Task: estimate the DFT (r2SCAN) result for a neutral Hf vacancy in HfAg3S4 (P-43m) (32-atom cell, from the pure elements).
Answer: formation energy 8.2 eV

Q: What does OFR2 give for the V_Mg (q = 0) defect (site 1 of 3) in tetragonal Mg6CrMnO8 (#123) (relative to the pure elements, supercell of 32 atoms) (remark: doubtful: it includes the strain energy of another functional's geometry)?
A: The formation energy is 1.4 eV.

Task: estimate the DFT-PBEsol result for the Be_i (q = 0) defect in tetragonal RbBe4As3 (#123) (relative to the pure elements, supercell of 64 atoms) (remark: doubtful).
Answer: formation energy 2.8 eV

Task: estimate the DFT (r2SCAN) result for the V_Sc (q = 0) defect in hexagonal ScTiNi4Ga2 (#187) (relative to the pure elements, supercell of 32 atoms).
Answer: formation energy 4.3 eV

Q: What does PET-OMat-S+D3(BJ) (machine-learned potential) give for the Cd_As (q = 0) defect (8-fold site) in orthorhombic CsMg2Cd2As3 (#47) (relative to the pure elements, supercell of 32 atoms)?
A: The formation energy is 2.1 eV.

Task: estimate the r2SCAN+SOC result for the V_Zn (q = 0) defect (site 1 of 4) in monoclinic ordered Hg0.375Zn0.625Te (#8) (relative to the pure elements, supercell of 32 atoms) (remark: doubtful: it includes the strain energy of another functional's geometry).
Answer: formation energy 2.1 eV

Task: estimate the DFT (LDA) result for a neutral Te vacancy in Cd2HgSe2Te (Cm) (36-atom cell, from the pure elements) (remark: doubtful: it includes the strain energy of another functional's geometry).
Answer: formation energy 2.3 eV

Task: estimate the r2SCAN+D3(BJ)-ATM result for the V_Sb (q = 0) defect in tetragonal KSb4F13 (#82) (relative to the pure elements, supercell of 36 atoms) (remark: doubtful: it includes the strain energy of another functional's geometry).
Answer: formation energy 4.0 eV